First-principles data

According to PET-OMat-S (machine-learned potential), Zr4Co5RhNi6 [Fmmm] has an incompressibility of 165 GPa.

According to SCAN+rVV10, a neutral Va_Sn center in SnPd2Sc2 [R-3m] (35-atom cell, from the pure elements) (remark: doubtful: it includes the strain energy of another functional's geometry) has a formation energy of 3.62 eV.